{"compound": "monoclinic Bi4As2S3", "space_group": "#12", "method": "r2SCAN+rVV10", "atomic volume [Å^3/atom]": 27.2}
{"compound": "trigonal bismuth copper tin sulfide (BiCu3SnS4)", "space_group": "#143", "method": "r2SCAN+rVV10", "atomic volume [Å^3/atom]": 21.0}
{"compound": "Co2Sb2O5", "space_group": "P21/c", "method": "r2SCAN+U+rVV10", "atomic volume [Å^3/atom]": 13.3}
{"compound": "CrV3O7", "space_group": "P-1", "method": "r2SCAN+U", "atomic volume [Å^3/atom]": 10.0}
{"compound": "NbRuS4", "space_group": "C2/m", "method": "r2SCAN+rVV10", "atomic volume [Å^3/atom]": 18.9}
{"compound": "LiBe2AlO4", "space_group": "R-3m", "method": "r2SCANh", "atomic volume [Å^3/atom]": 7.4}
{"compound": "orthorhombic indium zirconium titanium nitride (InZr2TiN5)", "space_group": "#62", "method": "r2SCAN", "atomic volume [Å^3/atom]": 13.9}
{"compound": "monoclinic YSc(BO3)2", "space_group": "#5", "method": "r2SCAN", "atomic volume [Å^3/atom]": 11.0}